Computed values

Calculations on AsSeCl (No. 156) with rSCAN (remark: doubtful: it includes the strain energy of another functional's geometry) yield a formation enthalpy of -0.41 eV/atom.

Calculations on Zn₂CuAu(100) (No. 59) (thickness t = 11.0 Å) with GGA-PBEsol yield a surface energy per unit area of 1.08 J/m2.

With r²SCAN, we obtain for Ta₂Sc₄BC₃ (No. 1) a V/N of 15.0 Å^3/atom.

Calculations on NiIr₂(100) (No. 71) (thickness t = 12.1 Å) with r²SCAN yield a N(E) within ~0.2 eV of EF of 1.279 states/eV per atom.